Computed values

Within DFT-r2SCAN, P2Se6Sr (space group P-1) is found to have a magnetization M of 0.00 μ_B/atom.
B3MnRe3Tc3 (space group P63mc) (double counting: fixed, kelvin: 600) was studied in PBEsol+DMFT at 600 K with a fixed double counting, paramagnetic, where its Eg (DMFT, paramagnetic) equals 0.0 eV, its DMFT mass renormalization equals 1.70, its γ per formula unit (DMFT) equals 27.4 mJ/(mol K²), its long-time μ_loc (DMFT) equals 1.40 μ_B and its instantaneous on-site magnetic moment m_inst (DMFT) equals 2.41 μ_B.
rutile NiO2 (double counting: following, bands: r2scan, kelvin: 600) was studied in r2SCAN+DMFT at 600 K, paramagnetic, where its maximum persistent local moment μ_loc (one Cartesian component, paramagnetic DMFT) equals 0.01 μ_B and its max. local √⟨m_z²⟩ (DMFT) equals 1.17 μ_B.
Within r2SCAN+U, NiFe2O4 (space group I212121) is found to have an atomic volume of 10.5 Å³ per atom.
quaternary Heusler AlCoFeTa was studied in DFT-r2SCAN, where its formation energy equals -0.38 eV atom⁻¹.
Within DFT-HSE06, FeO6Sc3 (space group Ia-3) is found to have a maximum local magnetic moment of 4.09 μ_B, a saturation magnetisation μ_0M_s of 0.00 T and an energy gain of the FM state over the most stable alternative spin configuration of -3 meV per magnetic atom.
Within DFT-r2SCAN, BNi3Pd3Si2 (space group P-62m) (remark: the crystal is unstable) is found to have an energy change on decomposition releasing solid Ni of -0.97 eV per Ni atom.
MgO3Tc (space group R-3) was studied in DFT-r2SCAN, where its shear modulus equals 64 GPa and its Young modulus equals 171 GPa.
Fe3O8Ti2 (space group Cmc21) was studied in r2SCAN+U, where its shear modulus equals 62 GPa and its Young modulus equals 163 GPa.
Within r2SCAN+rVV10, LiZn3Sc2S6 (space group P3m1) is found to have a magnetization M of 0.00 μ_B/atom.
Within DFT-r2SCAN, Bi2Pt2O7 (space group Fd-3m) is found to have a bulk modulus B of 199 GPa.
Within DFT-r2SCAN, CoPd2Zr (space group Pbcm) is found to have a D_calc of 9.91 g cm⁻³, an E_hull (compound itself excluded from the hull) of 88 meV/atom, an E_coh per atom of 5.20 eV atom⁻¹ and a total density of states (TDOS) at EF of 0.50 per eV per atom.